At the r²SCAN + a Boltzmann-Landauer line model level, a polycrystalline fcc Ag interconnect line with no liner (trench depth = 2 × width, 295 K, diffuse wall scattering, grains as long as the line is wide) (remark: not checked against measurements; some of the line model's inputs missed their lab checks; the comparison may favor copper; the grain boundaries' resistance may not be converged; the grain boundaries' resistance may depend on the cell) shows a ratio of its resistance to that of a Cu line with a 2 nm liner (10 nm wide trench) of 0.448, a ratio of its resistance to that of a Cu line with a 2 nm liner (20 nm wide trench) of 0.769 and a ratio of its resistance to that of a Cu line with a 2 nm liner (50 nm wide trench) of 0.973. According to r²SCAN + a Boltzmann-Landauer line model, a polycrystalline L12 Al3Sc interconnect line with a 0.5 nm nonconducting liner (trench depth = 2 × width, 295 K, diffuse wall scattering, grains as long as the line is wide) (remark: not checked against measurements; some of the line model's inputs missed their lab checks; the comparison may favor copper; the grain boundaries' resistance may depend on the cell) has a ratio of its resistance to that of a Cu line with a 2 nm liner (10 nm wide trench) of 1.95, a ratio of its resistance to that of a Cu line with a 2 nm liner (20 nm wide trench) of 2.98 and a ratio of its resistance to that of a Cu line with a 2 nm liner (50 nm wide trench) of 3.56. At the r²SCAN + a Boltzmann-Landauer line model level, a polycrystalline CsCl-type RuAl wire with 1 nm of insulating liner (trench depth = 2 × width, 295 K, diffuse wall scattering, grains as long as the line is wide) (remark: not checked against measurements; some of the line model's inputs missed their lab checks; the comparison may favor copper; the grain boundaries' resistance may not be converged; a grain boundary is taken without spin, though a magnetic state lies lower; another form of a grain boundary would change it) shows a ratio of its resistance to that of a Cu line with a 2 nm liner (10 nm wide trench) of 1.84, a ratio of its resistance to that of a Cu line with a 2 nm liner (20 nm wide trench) of 2.63 and a ratio of its resistance to that of a Cu line with a 2 nm liner (50 nm wide trench) of 3.29. According to r²SCAN + a Boltzmann-Landauer line model, a polycrystalline C11b WSi2 interconnect line with a 0.5 nm nonconducting liner (trench twice as deep as wide, 295 K, diffuse walls, grains as long as the conductor is wide) (remark: not checked against measurements; some of the line model's inputs missed their lab checks; the comparison may favor copper; the grain boundaries' resistance may depend on the cell; the grain boundaries' resistance may not be converged; another form of a grain boundary would change it) has a ratio of its resistance to that of a Cu line with a 2 nm liner (10 nm wide trench) of 13.5, a ratio of its resistance to that of a Cu line with a 2 nm liner (20 nm wide trench) of 18.3 and a ratio of its resistance to that of a Cu line with a 2 nm liner (50 nm wide trench) of 17.0.